First-principles data

Compound; Symmetry; System; Functional; Net spin on the atom (in its Voronoi cell) [electrons]
4H-SiC; P6₃mc; (F_C + V_C) complex, 4H polytype, charge 0, spin 1/2, on the quasi-cubic site of C and the quasi-cubic site of C, about C1 symmetry, nucleus: Si with 4 C at 1.88 to 1.92 Å, 3.11 Å from the atom with the most spin; DD-PBE0 on HSE06 geometries; 0.014